Computed values

Ga<sub>2</sub>Ge (space group No. 5)
functional: r²SCAN
volume: 20.9 Å3/atom

AlO<sub>6</sub>RuSr<sub>2</sub> (space group No. 225)
functional: r²SCAN
E<sub>form</sub>: -2.62 eV atom⁻¹